formula; system; functional; distance from Co to C (the 4 nearest C) [Å]; stretching force constant between Co and C (the 4 nearest C) [eV/Å²]
β-CSi; Co substitutional on Si, net charge +1 e; r2SCAN; 1.88; 8.7